Ag1 Bi2 Cu1 In2 in F222, #22, point defect Bi$_{Ag}$[0], 36-atom cell, μ$_{i}$ = μ$_{i}$(pure element) by rev-vdW-DF2 (remark: doubtful: it includes the strain energy of another functional's geometry) -> energy of formation 1.3 eV
B1 Ga1 P2 in P-4m2, #115, point defect H$_{i}$[0], 32-atom cell, μ$_{i}$ = μ$_{i}$(pure element) by PET-OMat-S (machine-learned potential) -> energy of formation 1.0 eV
Cl1 Sb1 Te1 in P3m1, #156, point defect Te$_{i}$[0], 27-atom cell, μ$_{i}$ = μ$_{i}$(pure element) by PET-OMat-S+D3(BJ) (machine-learned potential) -> energy of formation 1.8 eV
Au1 O2 Po1 Rb5 in P4/mmm, #123, point defect Rb$_{Au}$[0], 36-atom cell, μ$_{i}$ = μ$_{i}$(pure element) by r²SCAN+D3(BJ) -> energy of formation 1.7 eV
Ge10 Si1 Sn1 in P3m1, #156, point defect V$_{Si}$[0], 48-atom cell, μ$_{i}$ = μ$_{i}$(pure element) by PET-OMat-S (machine-learned potential) (remark: doubtful: a label or description may not fit the structure that was computed) -> energy of formation 2.2 eV
W3MoGe4Si4 in P4mm, neutral Mo vacancy, 48-atom cell, from the pure elements by r²SCAN+SOC (remark: doubtful: it includes the strain energy of another functional's geometry) -> energy of formation 3.7 eV
Mo1 Si4 Ti3 in Pmmm, #47, point defect C$_{i}$[0], 32-atom cell, μ$_{i}$ = μ$_{i}$(pure element) by optPBE-vdW (remark: doubtful: it includes the strain energy of another functional's geometry) -> energy of formation 0.7 eV
ordered Sn$_{0.1}$Ge$_{0.9}$ in I-4m2, #119, point defect V$_{Ge}$[0] (site 5 of 5), germanium-rich, 30 atoms/cell by r²SCAN -> energy of formation 2.0 eV
Cl5 In1 La4 in C2/m, #12, point defect V$_{La}$[0] (next to 4 Cl and 2 In), 30-atom cell, μ$_{i}$ = μ$_{i}$(pure element) by r²SCAN+SOC (remark: doubtful: it includes the strain energy of another functional's geometry) -> energy of formation 1.2 eV
Al1 Mg3 Pd12 in P4/mmm, #123, point defect V$_{Pd}$[0] (site 5 of 5), 32-atom cell, μ$_{i}$ = μ$_{i}$(pure element) by r²SCAN+rVV10 -> energy of formation 1.2 eV
BaPdCuSb2 in P4/nmm, neutral C interstitial, 30-atom cell, from the pure elements by r²SCAN -> energy of formation 2.9 eV
V2MoGe6 in C222, neutral V vacancy, 36-atom cell, from the pure elements by r²SCAN -> energy of formation 1.9 eV
Al1 Ga2 Li3 O6 in C2/m, #12, point defect V$_{Li}$[0] (site 2 of 2), 36-atom cell, μ$_{i}$ = μ$_{i}$(pure element) by MS1 -> energy of formation 5.1 eV
Hf2 O8 Ti1 W1 in C2, #5, point defect V$_{O}$[0] (next to 1 Hf, 1 Ti and 1 W), 36-atom cell, μ$_{i}$ = μ$_{i}$(pure element) by r²SCAN+D3(BJ) (remark: doubtful: it includes the strain energy of another functional's geometry) -> energy of formation 5.7 eV
As1 Ca1 Cu1 in P-6m2, #187, point defect V$_{As}$[0], 24-atom cell, μ$_{i}$ = μ$_{i}$(pure element) by HSE06 (remark: doubtful: it includes the strain energy of another functional's geometry) -> energy of formation 3.6 eV
C4 Mo1 Si3 in P1, #1, point defect V$_{C}$[0] (site 2 of 4), 32-atom cell, μ$_{i}$ = μ$_{i}$(pure element) by vdW-DF-C09 (remark: doubtful: it includes the strain energy of another functional's geometry) -> energy of formation 1.2 eV
Ir3Ge in I4/mcm, neutral Ge vacancy, 32-atom cell, Ir-rich by r²SCAN+D3(BJ)-ATM -> energy of formation 2.8 eV
Sr2Rh4GeSb3 in P-4m2, neutral Rh vacancy (site 1 of 3), 30-atom cell, from the pure elements by PET-OMAD-S (machine-learned potential) -> energy of formation 0.9 eV
Ba4SrGaAl5 in P-6m2, neutral Al vacancy (6-fold site), 33-atom cell, from the pure elements by HSE06 (remark: doubtful: it includes the strain energy of another functional's geometry) -> energy of formation 1.5 eV
ordered AlP$_{0.5}$As$_{0.5}$ in R3m, #160, point defect V$_{As}$[0] (site 4 of 4), 48-atom cell, μ$_{i}$ = μ$_{i}$(pure element) by PBEsol -> energy of formation 3.8 eV
Pt1 Se1 Te1 in P-3m1, #164, point defect Se$_{Pt}$[0] (next to 3 Se and 3 Te), 36-atom cell, μ$_{i}$ = μ$_{i}$(pure element) by TM (remark: doubtful: it includes the strain energy of another functional's geometry) -> energy of formation 1.5 eV
Sn4Sb3Te in Cmmm, neutral Sb interstitial, 32-atom cell, from the pure elements by LDA -> energy of formation 1.9 eV
Ag3In2GaSe6 in C2, neutral In-on-Ag antisite (site 1 of 4), 24-atom cell, from the pure elements by HSE06 -> energy of formation 1.0 eV
Ag1 Se3 Sr1 Y1 in C2/m, #12, point defect V$_{Ag}$[0], 36-atom cell, μ$_{i}$ = μ$_{i}$(pure element) by LDA (remark: doubtful: it includes the strain energy of another functional's geometry) -> energy of formation 0.7 eV
C2 Ga1 Hf3 in P6$_{3}$/mmc, #194, point defect Ga$_{Hf}$[0] (6-fold site), 36-atom cell, μ$_{i}$ = μ$_{i}$(pure element) by PBEsol -> energy of formation 5.5 eV
Mo1 Se8 Ta1 W2 in P-6m2, #187, point defect Mo$_{W}$[0], 36-atom cell, μ$_{i}$ = μ$_{i}$(pure element) by PET-MAD-S 1.6 (machine-learned potential) (remark: doubtful: it includes the strain energy of another functional's geometry) -> energy of formation -0.4 eV
ScMnAl in Imma, neutral Sc-on-Mn antisite, 36-atom cell, from the pure elements by r²SCAN (remark: doubtful: the cells may be in different spin or electronic states, so their differences needn't come from the stated change) -> energy of formation -3.8 eV
Pt4 Sc2 Si3 Zn1 in P-4m2, #115, point defect Si$_{Pt}$[0] (site 2 of 3), 30-atom cell, μ$_{i}$ = μ$_{i}$(pure element) by r²SCAN -> energy of formation 1.7 eV
BeCdHgTe3 in Cm, neutral H interstitial, 36-atom cell, from the pure elements by AM05 (remark: doubtful: it includes the strain energy of another functional's geometry) -> energy of formation 1.4 eV
Ge2 Ni2 Pt1 Rh1 in P4mm, #99, point defect V$_{Rh}$[0], 24-atom cell, μ$_{i}$ = μ$_{i}$(pure element) by PBEsol -> energy of formation 1.0 eV
Mo5 Nb1 W2 in I4/mmm, #139, point defect W$_{Nb}$[0], 32-atom cell, μ$_{i}$ = μ$_{i}$(pure element) by PET-OMAD-S (machine-learned potential) -> energy of formation 0.3 eV
F3 Hg1 Na1 in R3c, #161, point defect Na$_{Hg}$[0], 40-atom cell, μ$_{i}$ = μ$_{i}$(pure element) by r²SCAN+D4 -> energy of formation -1.5 eV